Simulation summary

DFT-r2SCAN predicts that Pd5ZnP [P4/mmm, No. 123] has a root mean square atomic displacement (Pd, ∥ c, 298 K) of 0.081 Å, a root-mean-square displacement of palladium perpendicular to the c axis at 298 K of 0.085 Å, a root mean square atomic displacement (Zn, ∥ c, 298 K) of 0.095 Å, a root-mean-square displacement of zinc perpendicular to the c axis at 298 K of 0.098 Å, a root mean square atomic displacement (P, ∥ c, 298 K) of 0.080 Å and a root-mean-square displacement of phosphorus perpendicular to the c axis at 298 K of 0.072 Å.